DFT results

Rb$_{3}$Lu(PO$_{4}$)$_{2}$ [P-3, trigonal] | r²SCAN | bulk modulus 61 GPa | shear modulus of elasticity 31 GPa | Young's modulus of elasticity 79 GPa
MgNi$_{3}$B$_{2}$ (magnesium nickel boride) [P6$_{2}$22, hexagonal] | r²SCAN | bulk modulus 208 GPa | shear modulus of elasticity 97 GPa | Young's modulus of elasticity 252 GPa
MoReB$_{2}$ (molybdenum rhenium boride) [I4$_{1}$md, tetragonal] | r²SCAN | bulk modulus 348 GPa | shear modulus of elasticity 151 GPa | Young's modulus of elasticity 396 GPa
KBF$_{4}$ [I-42m, tetragonal] | r2SCAN+rVV10 | bulk modulus 23 GPa | shear modulus of elasticity 6 GPa | Young's modulus of elasticity 17 GPa
half-Heusler LiAuSb | r²SCAN | bulk modulus 68 GPa | shear modulus of elasticity 20 GPa | Young's modulus of elasticity 54 GPa
Zr$_{2}$B (zirconium boride) [R-3m, rhombohedral] | r²SCAN | bulk modulus 125 GPa | shear modulus of elasticity 65 GPa | Young's modulus of elasticity 166 GPa
Na4MgCr3O12 [I-4] | r²SCAN | bulk modulus 55 GPa | shear modulus of elasticity 23 GPa | Young's modulus of elasticity 61 GPa
Lu$_{2}$(BO$_{3}$)F$_{3}$ [R32, rhombohedral] | r²SCAN | bulk modulus 100 GPa | shear modulus of elasticity 46 GPa | Young's modulus of elasticity 120 GPa